Crystal, Symmetry, Functional, Formation energy [eV/atom]
magnesium molybdenum oxide Mg2MoO5, I4/mmm, r2SCAN, -2.40